DFT results

Formula  Case  Method  Remark  E_TS − E(site⁰) − E(HF, gas) [eV]
intact Ga–O bond close to the Al₂O₃/GaN(0001) interface  0.1 Å into the amorphous Al2O3 from interface 1, the Ga face, (0001), of GaN against Al2O3, total charge 0, reaction: among the atoms of Ga-O + HF, a step that breaks Ga-O, Al-F, O-H and Al-F and forms Ga-F, O-H, O-Al and O-Al  HSE06 hybrid DFT  one path at one site in one model; a more direct path may be much lower; not checked against measurements  1.20